PBEsol ΔSCF on r2SCAN+rVV10 geometries run on hydroxylated (-111) surface of monoclinic HfO2 with 2.3 terminal and 2.3 bridging OH groups per nm², C atom (bonded to 3 H and Zn, and to Hf of the surface) of intact adsorbed ZnMe2, surface coverage 0.76 nm⁻² (remark: its lab check passed, but had no case like this) finished: C 1s BE (vs. E_vac of the adsorbate-free surface, one-point calibration to experiment) = 288.80 eV
HSE06 ΔSCF on r2SCAN+rVV10 geometries run on (111)-oriented bixbyite In2O3 with a bare surface, C atom (bonded to 2 O and C, and to O of the surface) of intact adsorbed acetic acid, surface coverage 0.56 nm⁻² (remark: at best metastable, as a reacted form is lower) finished: C 1s BE (vs. E_vac of the adsorbate-free surface, one-point calibration to experiment) = 293.32 eV
HSE06 ΔSCF on r2SCAN+rVV10 geometries run on (101)-oriented α-cristobalite SiO2 with surface concentrations of 2.4 × 10¹⁴ OSi(CH3)3/cm² and 2.4 × 10¹⁴ OH/cm², C atom (in a molecule with no bond to the surface; bonded to 2 H, N and C; one of 8 alike) of intact adsorbed Hf(NEt2)4, surface coverage 0.61 nm⁻² (remark: its lab check passed, but had no case like this; one of several forms of this termination) finished: C 1s BE (vs. E_vac of the adsorbate-free surface, one-point calibration to experiment) = 290.04 eV
r2SCAN ΔSCF on r2SCAN+rVV10 geometries run on Ge(100)-(2×1) slab with one OH at the same end of every dimer in a row and one H at the opposite end, C atom (in C6H18N3Ti; bonded to 3 H and N; one of 6 alike) of the adsorbed product of the step O-H* + Ti(NMe2)4 → O-Ti(NMe2)3* + HNMe2, surface coverage 0.78 nm⁻² (remark: its lab check passed, but had no case like this; the product may have lower forms) finished: C 1s BE (vs. E_vac of the adsorbate-free surface, one-point calibration to experiment) = 289.87 eV
PBEsol ΔSCF on r2SCAN+rVV10 geometries run on adsorbate-free W (110) facet, C atom (in C3NiO3; bonded to O and Ni, and to 3 W of the surface; one of 2 alike) of the adsorbed product of the step Ni(CO)4 → Ni(CO)3* + CO*, surface coverage 0.88 nm⁻² (remark: its lab check passed, but had no case like this; the product may have lower forms) finished: C 1s core-level binding energy (CLBE, Fermi-level reference, aligned to one measured peak) = 284.87 eV
r2SCAN ΔSCF on r2SCAN+rVV10 geometries run on (2×1)-reconstructed Si(100) surface with each dimer atom capped by one F, C atom (in C5H2F6O2; bonded to 3 F and C; C-F 1.33 to 1.36 Å, C-C 1.54 Å) of reacted hexafluoroacetylacetone (enol) (inserted into a surface Si-Si bond), surface coverage 0.85 nm⁻² (remark: its lab check passed, but had no case like this; other products may be lower) finished: C 1s BE (vs. E_vac of the adsorbate-free surface, one-point calibration to experiment) = 297.78 eV
HSE06 ΔSCF on r2SCAN+rVV10 geometries run on bare InP(110) surface, C atom (in CH3; bonded to 3 H, and to In of the surface) of the adsorbed product of the step InMe3 → InMe2* + Me*, surface coverage 0.68 nm⁻² (remark: its lab check passed, but had no case like this; the product may have lower forms) finished: C 1s BE (vs. E_vac of the adsorbate-free surface, one-point calibration to experiment) = 287.82 eV
RPBE ΔSCF on r2SCAN+rVV10 geometries run on Mo(110), with half a layer of O in threefold hollows (2×1), C atom (in C4H10O3P; bonded to 3 H and C) of reacted BuPO3H2 (split into C4H10O3P (on Mo) and H (on O)), coverage 0.55 per nm² (remark: its lab check passed, but had no case like this; other products may be lower; the hole is probably overscreened in this small cell) finished: C 1s core-level binding energy (CLBE, Fermi-level reference, aligned to one measured peak) = 285.22 eV
PBEsol ΔSCF on r2SCAN+rVV10 geometries run on amorphous Ta2O5 with 4.7 OH per nm², C atom (in C5H16NSi, which has no bond to the surface; bonded to 3 H and Si; one of 3 alike) of reacted SiMe3(NMe2) (turned into C5H16NSi (with H from the slab, with no bond to the surface)), coverage 0.79 per nm² (remark: its lab check passed, but had no case like this; one small patch, and a learned potential made the glass; the surface is metastable, as it has a lower form; other products may be lower) finished: C 1s BE (vs. E_vac of the adsorbate-free surface, one-point calibration to experiment) = 289.77 eV
r2SCAN ΔSCF on r2SCAN+rVV10 geometries run on bare (010) β-Ga2O3, C atom (bonded to 3 H and C; C-C 1.49 Å) of intact adsorbed acetylacetone (enol), surface coverage 0.73 nm⁻² (remark: its lab check passed, but had no case like this; the surface is metastable, as it has a lower form; at best metastable, as a reacted form is lower; a bond of the surface opens) finished: C 1s BE (vs. E_vac of the adsorbate-free surface, one-point calibration to experiment) = 290.82 eV
PBEsol ΔSCF on r2SCAN+rVV10 geometries run on adsorbate-free Cu (100) facet, C atom (in C5MoO5; bonded to O and Mo) of reacted Mo(CO)6 (split into C5MoO5 (on Cu) and CO (on Cu)), surface coverage 0.99 nm⁻² (remark: its lab check passed, but had no case like this; other products may be lower; a charge-transfer final state, so the main line may lie higher) finished: C 1s core-level binding energy (CLBE, Fermi-level reference, aligned to one measured peak) = 286.18 eV
RPBE ΔSCF on r2SCAN+rVV10 geometries run on adsorbate-free Rh (111) facet, C atom (in C4H10NSi; bonded to 3 H and C; one of 2 alike) of reacted SiH3(NEt2) (split into C4H10NSi (on Rh) and 3 × H (on Rh)), surface coverage 1.01 nm⁻² (remark: its lab check passed, but had no case like this; other products may be lower; the hole is probably overscreened in this small cell; a charge-transfer final state, so the main line may lie higher) finished: C 1s core-level binding energy (CLBE, Fermi-level reference, aligned to one measured peak) = 284.68 eV
r2SCAN ΔSCF on r2SCAN+rVV10 geometries run on bare TiN(100), C atom (in C2H5Zn; bonded to 2 H, C and Zn) of the adsorbed product of the step ZnEt2 → ZnEt* + Et*, coverage 0.86 per nm² (remark: its lab check passed, but had no case like this; the product may have lower forms) finished: C 1s core-level binding energy (CLBE, Fermi-level reference, aligned to one measured peak) = 283.93 eV
r2SCAN ΔSCF on r2SCAN+rVV10 geometries run on bare (0001) β-Si3N4, C atom (in C2H5; bonded to 2 H and C, and to Si of the surface; one of 3 alike) of reacted AlEt3 (split into Al (on N) and 3 × C2H5 (on Si)), surface coverage 0.67 nm⁻² (remark: its lab check passed, but had no case like this; the surface is metastable, as it has a lower form; other products may be lower) finished: C 1s BE (vs. E_vac of the adsorbate-free surface, one-point calibration to experiment) = 289.68 eV
PBEsol ΔSCF on r2SCAN+rVV10 geometries run on adsorbate-free Pt (111) facet, C atom (bonded to N and 2 C, and to Pt of the surface) of intact adsorbed aniline, surface coverage 0.94 nm⁻² (remark: its lab check passed, but had no case like this) finished: C 1s core-level binding energy (CLBE, Fermi-level reference, aligned to one measured peak) = 285.59 eV
PBEsol ΔSCF on r2SCAN+rVV10 geometries run on bare AlN(10-10) surface, C atom (in C6H16NSi; bonded to 3 H and C; C-C 1.54 Å; one of 3 alike) of reacted SiH3(NiPr2) (split into C6H16NSi (on Al and N) and H (on Al)), surface coverage 1.08 nm⁻² (remark: its lab check passed, but had no case like this; other products may be lower) finished: C 1s BE (vs. E_vac of the adsorbate-free surface, one-point calibration to experiment) = 290.31 eV
PBEsol ΔSCF on r2SCAN+rVV10 geometries run on adsorbate-free Al (111) facet, C atom (in C5H5Co; bonded to H, 2 C and Co; one of 5 alike) of the adsorbed product of the step Co(C5H5)(CO)* → Co(C5H5)* + CO* (earlier: CoCp(CO)2 dissociates at its bond to CO), surface coverage 0.91 nm⁻² (remark: its lab check passed, but had no case like this; the product may have lower forms) finished: C 1s core-level binding energy (CLBE, Fermi-level reference, aligned to one measured peak) = 284.61 eV
RPBE ΔSCF on r2SCAN+rVV10 geometries run on adsorbate-free Co (0001) facet, C atom (in CO; bonded to O, and to Co of the surface; one of 2 alike) of the adsorbed product of the step Co(C5H5)(CO)* → Co(C5H5)* + CO* (earlier: CoCp(CO)2 dissociates at its bond to CO), surface coverage 1.19 nm⁻² (remark: its lab check passed, but had no case like this; the product may have lower forms) finished: C 1s core-level binding energy (CLBE, Fermi-level reference, aligned to one measured peak) = 285.61 eV
PBEsol ΔSCF on r2SCAN+rVV10 geometries run on (100)-oriented Si0.5Ge0.5 with a bare surface (tilted dimers, p(2×2) superstructure), C atom (in C8H13Pt; bonded to 3 H and Pt; C-Pt 2.06 Å) of reacted Pt(MeCp)Me3 (split into C8H13Pt (on Ge and Si) and CH3 (on Si)), surface coverage 0.82 nm⁻² (remark: its lab check passed, but had no case like this; one random arrangement of the alloy; other products may be lower) finished: C 1s BE (vs. E_vac of the adsorbate-free surface, one-point calibration to experiment) = 289.00 eV
r2SCAN ΔSCF on r2SCAN+rVV10 geometries run on bare wurtzite ZnO(10-10), C atom (in C2H6In; bonded to 3 H and In; one of 2 alike) of the adsorbed product of the step InMe3 → InMe2* + Me*, coverage 0.75 per nm² (remark: its lab check passed, but had no case like this; the product may have lower forms) finished: C 1s BE (vs. E_vac of the adsorbate-free surface, one-point calibration to experiment) = 289.04 eV
r2SCAN ΔSCF on r2SCAN+rVV10 geometries run on hydroxylated α-Al2O3(0001) surface with 15.3 bridging OH groups per nm², C atom (in a molecule with no bond to the surface; bonded to 3 H and O) of intact adsorbed Hf(MeCp)2Me(OMe), surface coverage 0.73 nm⁻² (remark: its lab check passed, but had no case like this) finished: C 1s BE (vs. E_vac of the adsorbate-free surface, one-point calibration to experiment) = 290.60 eV
r2SCAN ΔSCF on r2SCAN+rVV10 geometries run on adsorbate-free Ag (111) facet, C atom (in C2H5Zn; bonded to 2 H, C and Zn) of the adsorbed product of the step ZnEt2 → ZnEt* + Et*, surface coverage 0.87 nm⁻² (remark: its lab check passed, but had no case like this; the product may have lower forms) finished: C 1s core-level binding energy (CLBE, Fermi-level reference, aligned to one measured peak) = 283.24 eV
HSE06 ΔSCF on r2SCAN+rVV10 geometries run on clean hexagonal La2O3(0001), C atom (bonded to H and 2 C, and to La of the surface; one of 2 alike) of intact adsorbed aniline, surface coverage 0.83 nm⁻² (remark: its lab check passed, but had no case like this; a little less sure, as it converged slowly) finished: C 1s BE (vs. E_vac of the adsorbate-free surface, one-point calibration to experiment) = 289.86 eV
r2SCAN ΔSCF on r2SCAN+rVV10 geometries run on clean (101)-oriented anatase-type TiO2 surface, C atom (bonded to 2 C and F; one of 2 alike) of intact adsorbed hexafluorobutadiene, surface coverage 0.86 nm⁻² (remark: its lab check passed, but had no case like this; at best metastable, as a reacted form is lower) finished: C 1s BE (vs. E_vac of the adsorbate-free surface, one-point calibration to experiment) = 293.51 eV